With DFT-HSE06, we obtain for the (110) surface plane of In₅Ag [P4/mmm] (6.9 Å thin film) a theoretical bandgap energy of 0.0 eV.
With HISS+SOC, we obtain for the (110) surface plane of PdIrHfSc [F-43m] (6.9 Å thin film) a theoretical bandgap energy of 0.0 eV.
With M06-HF, we obtain for AlGa₄In₂ScAs₈ [Pm] a theoretical bandgap energy of 5.5 eV.
Calculations on the (001) surface plane of lead sesquioxide (Pb₂O₃) [P2₁/c] (7.2 Å thin film) with DFT-HSE06 yield a theoretical bandgap energy of 2.0 eV.
Calculations on the (110) surface plane of SnPtSc [F-43m] (6.7 Å thin film) with DFT-PBEsol yield a theoretical bandgap energy of 0.0 eV.
Calculations on the (100) surface plane of Al₂Ag₂La [P4/nmm] (6.6 Å thin film) with GAM yield a theoretical bandgap energy of 0.0 eV.
Calculations on BiMgRb [P4/nmm] with DFT-HSE06 yield a theoretical bandgap energy of 0.9 eV.
Calculations on ZnNi₆Ru [P4/mmm] with SCAN+rVV10 yield a theoretical bandgap energy of 0.0 eV.
With DFT-HSE06, we obtain for the (100) surface plane of PdTa₃ [Cmmm] (10.3 Å thin film) a theoretical bandgap energy of 0.0 eV.
With HSEsol, we obtain for Mg2SeTe [P4/mmm] a theoretical bandgap energy of 1.4 eV.
With DFT-HSE06, we obtain for the (110) surface plane of Pt₂YBa [P4/mmm] (5.0 Å thin film) a theoretical bandgap energy of 0.0 eV.
Calculations on SrSe₃ [P-42₁m] with DFT-r2SCAN yield a theoretical bandgap energy of 1.4 eV.
Calculations on MnGa3 [Fmmm] with BLYP yield a theoretical bandgap energy of 0.0 eV.
Calculations on the (100) surface plane of Ga₂Pd₇Sc [I4/mmm] (6.0 Å thin film) with DFT-PBEsol yield a theoretical bandgap energy of 0.0 eV.
Calculations on the (10-10) surface plane of BiInO₂ [R-3m] (8.7 Å thin film) with r²SCAN+D3(BJ)-ATM yield a theoretical bandgap energy of 0.0 eV.
With HISS, we obtain for a sheet of ScPS4 [P-1] (1 layer) a theoretical bandgap energy of 3.5 eV.